compound	space group	case	functional	remark	on-site magnetic moment of the O point defect, component along the net moment of the supercell [μ_B]
Al3V	I4/mmm	interstitial O next to a vacancy of Al, vacancy on the 2b Al site, D022 structure	DFT (PBEsol)	it's magnetic in only some functionals	0.00